- TiCl$_{4}$ on the rutile TiO$_{2}$ (110) surface, bare, coverage 0.87 per nm², reacted: split into TiCl2 (on O) and 2 × Cl (on Ti), 2 Ti-Cl bonds opened: rev-vdW-DF2//r2SCAN+rVV10 (remark: not checked against measurements; depends on the slab's thickness; other products may be lower) energy change on reactive adsorption of the gas-phase molecule (negative if exothermic) -1.72 eV